Simulation summary

compound, symmetry, system, method, result
chalcopyrite MgSiAs2, "I-42d, tetragonal", -, WC, "c13 52.43 GPa; c33 67.29 GPa; c44 40.28 GPa; polycrystalline Poisson's ratio ν (Hill average) 0.312; longitudinal sound velocity v_l (polycrystalline) 5.237 km s⁻¹; speed of sound (shear waves, polycrystal) 2.739 km s⁻¹"
SrBiO2I, "Cmcm, orthorhombic", -1% biaxial strain in the (010) plane, DFT-PBE, calculated E_gap 2.97 eV
Sr2CaTi3O9, "Cmmm, orthorhombic", -1% uniaxial strain along [010], MACE-MPA-0 (machine-learned potential), strain energy 1.002 meV per atom; axial stress under uniaxial loading (tensile positive) -2.659 GPa
SiSn, "R3m, rhombohedral", "-3% biaxial strain in the (0001) plane, other dimensions held", SCAN, calculated minimum direct band gap 1.082 eV